Calculated properties

LaCu2 (P6/mmm)
functional: r2SCAN + SOC
remark: not checked against measurements
squared Drude plasma energy (along a): 31.6 eV²
squared Drude plasma energy (along c): 19.1 eV²

cubic Laves phase TiCr2
functional: RPBE
remark: not checked against measurements
squared Drude plasma energy: 15.6 eV²

TiB (Pnma)
functional: r²SCAN
remark: not checked against measurements
squared Drude plasma energy (along a): 11.3 eV²
squared Drude plasma energy (along b): 35.3 eV²
squared Drude plasma energy (along c): 13.6 eV²

L12 LuGa3
functional: RPBE
remark: not checked against measurements
squared Drude plasma energy: 51.2 eV²

antifluorite Ir2P
functional: GGA-PBEsol
remark: not checked against measurements; the lattice has imaginary phonons at 295 K in one or more functionals
squared Drude plasma energy: 61.2 eV²

D8m Mo5Si3
functional: GGA-PBEsol
remark: not checked against measurements
squared Drude plasma energy (along a): 12.0 eV²
squared Drude plasma energy (along c): 10.3 eV²

CoSn-type NiIn
functional: RPBE
remark: not checked against measurements
squared Drude plasma energy (along a): 7.93 eV²
squared Drude plasma energy (along c): 53.8 eV²

cubic LiPdIn2 (Fm-3m)
functional: r²SCAN
remark: not checked against measurements
squared Drude plasma energy: 49.3 eV²